Calculated properties

monoclinic Pt2TiS5Se (Cm), -0.75% uniaxial strain along [100] by r2SCAN+D3(BJ) => distance from Ti to its farthest first-shell neighbor 2.608 angstrom, mean transverse strain ε_trans 0.136 %
orthorhombic Ti2BN (Cmcm), +1.5% uniaxial strain along [010] by DFT (r2SCAN) => distance from Ti to its farthest first-shell neighbor 2.170 angstrom, mean transverse strain ε_trans -0.376 %